Computed values

r²SCAN run on Pd₂AuTl (P4₂/mmc, #131) finished: lattice parameter a = 6.753 Å, length of lattice vector c = 6.122 Å, ρ_calc = 14.61 g cm⁻³, average nearest-neighbor distance = 2.830 Å
WC run on HfV₂TiN₂ (Pm, #6) (remark: doubtful: the cell's symmetry or starting geometry may have kept it from a lower structure) finished: near-Fermi-level density of states (DOS, window half-width ≈ 0.2 eV) = 0.721 states/eV per atom
DSH run on Cl (Cmce, #64), +2.25% uniaxial strain along [100], other dimensions held (remark: doubtful: the step to a band edge, which was taken from another method's bands, may not hold here) finished: calculated Eg = 6.61 eV
HSEsol run on C₄H₄TlI₃N₂ (P1̄, #2), at 2 GPa (remark: doubtful) finished: electron effective mass = 1.09 m0
vdW-DF2 run on In₃S₄ (C2/m, #12) (remark: doubtful: it includes the strain energy of another functional's geometry) finished: formation enthalpy = -0.55 eV atom⁻¹
BLYP+D3 run on Sr₄SeTe₃ (Cmmm, #65) finished: orientationally averaged effective hole mass (harmonic average) = 0.374 m0
DFT-LDA run on GeTe₃ (P2₁/m, #11) (remark: doubtful: it includes the strain energy of another functional's geometry) finished: formation enthalpy = 0.03 eV atom⁻¹
r²SCAN+D3(BJ) run on C₅F₂BrI₂N (P2₁/c, #14) finished: ε∞ (isotropic average) = 3.210, orientationally averaged refractive index in the long-wavelength limit = 1.792
GGA-PBEsol run on RbAuC2 (P4/mmm) finished: single-crystal elastic constant C33 = 403.3 GPa, single-crystal elastic constant C44 = 1.11 GPa, Hill-averaged Poisson ratio = 0.292
MS-B86bl run on TaNbCo₃Al₃ (P4mm, #99), +2% biaxial strain in the (001) plane finished: cell volume per atom = 13.8 Å^3/atom
WC run on Cd₅Cu (Pmmm, #47) finished: near-Fermi-level density of states (DOS, window half-width ≈ 0.2 eV) = 0.288 states/eV per atom
r²SCAN run on CdSnS (P2₁/m, #11) (remark: doubtful: it includes the strain energy of another functional's geometry) finished: formation enthalpy = -0.19 eV atom⁻¹
r²SCAN run on UBiTe (P4/nmm, #129) finished: calculated Eg = 0.00 eV
SevenNet-0 (machine-learned potential) run on InScN₂ (P3̄m1, #164), P-3m1 order with 50% unlike pairs finished: cell volume per atom = 14.3 Å^3/atom
HSE run on BaAgCu2 (R-3m) finished: near-Fermi-level density of states (DOS, window half-width ≈ 0.2 eV) = 0.327 states/eV per atom, average electron speed at the Fermi level = 6.642 10⁵ m/s, isotropic shear modulus μ (Hill approximation) = 15.55 GPa, polycrystalline Young's modulus (Hill) = 41.59 GPa, single-crystal elastic constant C11 = 84.57 GPa, single-crystal elastic constant C12 = 48.20 GPa
GGA-PBEsol run on Tl₄MnSnF₁₂ (R3̄m, #166), at 8 GPa finished: magnetic moment per atom = 0.17 μB/atom
r²SCAN0 run on Fe₂P₂O₇ (P2₁/c, #14) finished: magnetic moment per atom = 0.73 μB/atom
r²SCAN run on Zr₅Co (Cmmm, #65) finished: near-Fermi-level density of states (DOS, window half-width ≈ 0.2 eV) = 1.184 states/eV per atom
r²SCAN+D3(BJ) run on Te₂O₂SeS (Pm, #6), +1% biaxial strain in the (001) plane finished: E_onset (α = 10 μm⁻¹) = 2.419 eV, R(589 nm) = 34.15 %, index of refraction at 589 nm = 3.805, optical constant k at λ = 589 nm = 0.164, index of refraction at 193 nm = 1.101, optical constant k at λ = 193 nm = 1.735
r²SCAN run on PbSn₄CdSe₆ (P2/m, #10), on the lattice of PbSn4ZnSe6 finished: average nearest-neighbor distance = 2.900 Å, mean Cd-site bond distance (CN = 6) = 2.908 Å
DFT-LDA run on RhCo₂Ni (Pmm2, #25), +0.75% biaxial strain in the (001) plane finished: magnetic moment per atom = 1.11 μB/atom
vdW-DF run on NiAg₃O₆ (Cmmm, #65), on the lattice of NiCu3O6 finished: near-Fermi-level density of states (DOS, window half-width ≈ 0.2 eV) = 0.780 states/eV per atom
GGA-PBEsol run on Al5PAs4 (R-3m), +2.4% uniaxial strain along [0001] finished: cell volume per atom = 17.8 Å^3/atom
r²SCAN run on BaLaCoRuO₆ (I4̄, #82) finished: formation enthalpy = -2.33 eV atom⁻¹